Computed values

When LaY2HfO in P4/mmm is calculated with SCAN, the volume is 23.2 Å³/atom.

We ran PBEsol on Mg₃La₃CuAu₂Zn₃ in No. 44 and found that its volume is 21.3 Å³/atom.

When Li₃PSe₄ in No. 215 is calculated with PBEsol, the volume is 30.2 Å³/atom.

When Ca2ScTaO6 in Fm-3m is calculated with r²SCAN, the volume is 12.8 Å³/atom.